Calculated properties

Formula  Space group  Functional  Remark  Excess enthalpy over a mechanical mixture of Fm-3m YSb and Fm-3m YP [meV atom⁻¹]
cubic Y4SbP3  Pm-3m, #221  r²SCAN+rVV10  doubtful: it includes the strain energy of another functional's geometry  94.81